First-principles data

Within MVS, a Hf atom occupying a La lattice site in Al3LaO6 (C2/c) (1 out of 4) is found to have a total spin moment m_s of the cell of 0.997 μ_B and a maximum local spin moment of 0.665 μ_B.
A neutral Ca vacancy in Pt3CaP (Pm) (supercell size: 30 atoms) was studied in vdW-DF3-opt1, where its DOS near E_F (about ±0.4 eV) equals 0.413 states/eV per atom.
Within HSE06 hybrid DFT, the (110) surface of K2NaCrF6 (Fm-3m) (8.8 Å film) is found to have a net magnetic moment μ of 0.3 μB/atom.
The (11-20) surface of Sc4C2SSe (P-6m2) (5.2 Å film) was studied in HISS+SOC (remark: doubtful: this k-mesh is coarse for a metal), where its EA equals 3.1 eV.
Cu2NiMg4 (R-3m) was studied in DFT (PBEsol), where its elastic modulus C33 equals 98.46 GPa, its elastic modulus C44 equals 30.63 GPa, its ν_VRH equals 0.318, its longitudinal wave speed c_L in a polycrystal equals 5.001 km/s, its transverse elastic wave velocity in the polycrystal equals 2.583 km/s and its Debye temperature from elastic constants equals 338.9 K.
Within r2SCAN meta-GGA, NbMg4SbAs6 (Cm) (remark: doubtful: the gap is so narrow that the bands may be inverted) is found to have an electron band mass of 0.49 m0.
The (11-20) surface plane of AlGaIrCa (R3m) (8.5 Å thin film) was studied in DFT (PBEsol), where its work function φ equals 4.1 eV.
The (10-11) surface of YBiO3 (R-3) (9.8 Å film) was studied in DFT (PBEsol), where its EA equals 3.0 eV.
Within HISS, the (11-20) surface of Ga2Al2N3P (R3m) (6.5 Å film) is found to have a calculated band gap of 2.4 eV.
Hf2CN (P4/nmm) was studied in PET-OMAD-S (machine-learned potential), where its cell volume per atom equals 12 Å³/atom.
Within DFT-LDA, the (001) surface plane of Zn2Zr3O (P4_132) (7.2 Å thin film) (remark: doubtful: it includes the strain energy of another functional's geometry) is found to have a specific surface energy of 2.0 J/m2.
Within SevenNet-0+D3(BJ) (machine-learned potential), Bi4Pt2Ni2Ti3 (C2) is found to have a cell volume per atom of 21 Å³/atom.